Ge2SeTe, sheet, two layers, parallel, Se over a deeper Ge by LDA (remark: doubtful) => workfunction 3.90 eV
FeCl$_2$ (ferrous chloride), atomically thin sheet, parallel-stacked bilayer, Cl on top of Fe by LDA => workfunction 5.70 eV
nickel tin telluride (Ni$_2$SnTe$_2$), atomically thin sheet, two monolayers stacked with a 180° twist, tellurium above tellurium by rev-vdW-DF2 => workfunction 5.06 eV
NiTe (nickel(II) telluride), atomically thin sheet by rVV10 (remark: doubtful) => workfunction 4.73 eV
InSb$_2$Te$_4$, atomically thin sheet by HSE06+D3(BJ) => workfunction 4.63 eV
TaSe$_2$ (tantalum diselenide), atomically thin sheet, two monolayers stacked with a 180° twist, selenium above selenium by vdW-DF3-opt2 => workfunction 4.99 eV
Ni$_3$GeTe$_2$, atomically thin sheet, 2L, parallel orientation, Te eclipsing Te by MS-B86bl => workfunction 4.13 eV
InGaSSe2, sheet, two layers, parallel, Se over In by rev-vdW-DF2 (remark: doubtful: the k-mesh, or the interpolation on it, may be too coarse) => workfunction 4.36 eV
ZnSnO$_3$ (zinc metastannate), atomically thin sheet, parallel-stacked bilayer with O directly above non-interfacial O by r2SCAN+D3(BJ) (remark: doubtful) => workfunction 5.51 eV
Mn2Ga2Se5, sheet by LDA (remark: not the ground state; doubtful) => workfunction 4.36 eV
tin zinc sulfide (SnZnS$_2$), atomically thin sheet, double layer, 180° relative rotation, S facing a hollow of the other layer by r²SCAN (remark: doubtful) => workfunction 3.26 eV
TaNbCSe2, sheet, two layers, turned 180°, Se over Nb by r2SCAN+rVV10 (remark: doubtful) => workfunction 5.18 eV
Co$_2$AsTe$_2$, atomically thin sheet, parallel-stacked bilayer, Te on top of Co by rVV10 => workfunction 4.76 eV
Mn$_2$SSe$_2$, atomically thin sheet, parallel-stacked bilayer, Se on top of S by r²SCAN => workfunction 5.66 eV
Ta2CSeTe, sheet, two layers, parallel, Te over C by LDA (remark: doubtful) => workfunction 5.21 eV
MnSeTe, atomically thin sheet, two monolayers stacked with a 180° twist, selenium above selenium by rVV10 (remark: doubtful) => workfunction 4.65 eV
CoSe, sheet, two layers, turned 180°, Se over Co by r2SCAN+rVV10 => workfunction 4.55 eV
hafnium bismuth telluride (HfBiTe), atomically thin sheet, bilayer, 180° twist, Te on top of Hf by LDA => workfunction 4.91 eV
Ti$_2$PSe$_2$, atomically thin sheet, 2L, parallel orientation, Se eclipsing Se by r²SCAN => workfunction 5.44 eV
TaS$_2$ (tantalum disulfide), atomically thin sheet by LDA => workfunction 6.19 eV
SnAsSe$_3$, atomically thin sheet, two monolayers stacked with a 180° twist, selenium above selenium by BEEF-vdW => workfunction 5.48 eV
lead tin selenide (PbSnSe$_2$), atomically thin sheet, bilayer, 180° twist, Pb on top of Sn by HISS (remark: doubtful) => workfunction 5.73 eV
InSb$_2$Se, atomically thin sheet, parallel-stacked bilayer, Sb on top of In by r2SCAN+D3(BJ) (remark: doubtful) => workfunction 5.36 eV
NbSeTe, atomically thin sheet, bilayer, 180° twist, Se on top of Nb by LDA (remark: doubtful) => workfunction 5.34 eV